Calculated properties

## scheelite-type silver(I) periodate
r²SCAN results
calculated bandgap: 0.51 eV
experimental value: optical gap 1.69 eV (powder, direct, UV-vis diffuse reflectance)

## monoclinic CaAl$_2$ThO$_6$ (P2$_1$/m)
HSE results
calculated bandgap: 6.31 eV